Calculated properties

When a GaHPRb(11-20) slab [P3m1] (3.9 Å film) is calculated with HISS, the calculated Eg^dir is 3.016 eV.
We ran r²SCAN on Cu4AlGa3O8 [C2/m] and found that its energy of mixing ΔE_mix (reference states: CuAlO₂ and CuGaO₂, both in space group P63/mmc) is 6.921 meV/atom.
We ran EAM (force field) on Co2Cu3Al2 [R3m] and found that its mean atomic volume is 12.9 A^3/atom.
We ran r²SCAN on V substituting for Pd in MoSi2-type Ti2Pd [I4/mmm] (1 in 9) and found that its lattice parameter a is 3.096 Å, its c lattice constant is 9.988 Å, its doped-site bond distance d_avg, averaged over the 8 nearest neighbours is 2.743 Å and its relative variation of the volume per atom is 0.194 %.